DFT results

monoclinic AgNaF3 (P2_1/c); r²SCAN shifted to the HSE06 gap; refractive index at long wavelengths: 1.86; electronic permittivity: 3.47; refractive index at 589 nm: 2.12; birefringence at long wavelengths: 0.362; birefringence at 589 nm: 0.644; onset of direct absorption at 1 per μm: 2.71 eV
triclinic W2AlMnO8 (P-1); r²SCAN+U; largest spin moment within a sphere: 4.02 μB
Ni4GeSi3 (Pm); DFT (r2SCAN); elastic constant (C46): 1.1 GPa
CsNiTiOF5 (Imma); r²SCAN+U; distance to the next valence band of its spin: 0.00 eV
orthorhombic C10H10AgF6N4PS (P2_12_12); r²SCAN+rVV10; density: 2.30 g/cm³
monoclinic La4SiAsS2 (P2/m); r²SCAN+rVV10; interband ε2 (3 eV): 7.7; interband ε2 (5 eV): 6.7
monoclinic NiZnGe2O6 (P2_1/c); r²SCAN+U; electrons per atom (filled shells, Ge 4p): 1.0; band centre from the valence band top (filled shells, Ge 4p): -4.73 eV; electrons per atom (filled shells, O 2p): 5.1; band centre from the valence band top (filled shells, O 2p): -3.09 eV
trigonal NiYRbCl6 (P312); r²SCAN+U+rVV10; electron mass (in the ab plane): 26 m_e; electron mass (along c): 24 m_e
orthorhombic CeLiCsO3 (Cmcm); DFT (r2SCAN); energy of formation: -2.73 eV per atom
cubic ZnRhRuSi (F-43m); DFT (r2SCAN); electrons per atom (filled shells, Si 3p): 2.8; band centre from the Fermi level (filled shells, Si 3p): -4.72 eV
monoclinic Mn2Hf3Si4 (C2/m); DFT (r2SCAN); resistivity times mean free path along worst axis: 40.4 ×10⁻¹⁶ Ω m²
monoclinic MnSn2B2O6 (C2/m); r²SCAN+U+rVV10; nearest neighbours (B–O): 1.37 Å; nearest neighbours (Mn–O): 2.15 Å; nearest neighbours (Sn–O): 2.15 Å
orthorhombic Sc5SbS4 (Immm); DFT (r2SCAN); electrons per atom (filled shells, Sc 3d): 1.9; band centre from the Fermi level (filled shells, Sc 3d): -3.40 eV; electrons per atom (filled shells, Sb 5s): 1.5; band centre from the Fermi level (filled shells, Sb 5s): -10.40 eV; electrons per atom (filled shells, Sb 5p): 4.0; band centre from the Fermi level (filled shells, Sb 5p): -3.28 eV
Ni3Cu (I4/mmm); DFT (r2SCAN); interband ε2 (0.5 eV): 103; interband ε2 (0.75 eV): 52; interband ε2 (1 eV): 34; interband ε2 (1.25 eV): 29; interband ε2 (1.5 eV): 24; interband ε2 (2 eV): 17
trigonal TmDy2N3 (P-3m1); DFT (r2SCAN); volume: 14.3 Å³ per atom
tetragonal RuMg3Er2 (P4/mmm); DFT (r2SCAN); bulk modulus: 54 GPa